Simulation summary

We ran HSE06 hybrid DFT on a (001)-oriented surface of CuZn$_{2}$P$_{2}$O$_{8}$ in P-1, no. 2 (12.3 Å thick film) and found that its surface energy σ is 0.28 J/m^2.
When a (11-20)-oriented surface of Hf$_{2}$ZrC$_{2}$N in P-3m1, no. 164 (4.9 Å thick film) is calculated with GGA-PBEsol, the surface energy σ is 3.68 J/m^2.
When a (11-20)-oriented surface of 15R-ZnS in R3m, no. 160 (5.7 Å thick film) is calculated with DFT-LDA (remark: doubtful: it includes the strain energy of another functional's geometry), the surface energy σ is 0.66 J/m^2.
When a (100)-oriented surface of Cd$_{5}$STe$_{4}$ in Imm2, no. 44 (6.7 Å thick film) is calculated with MACE-MPA-0 (machine-learned potential), the surface energy σ is 0.19 J/m^2.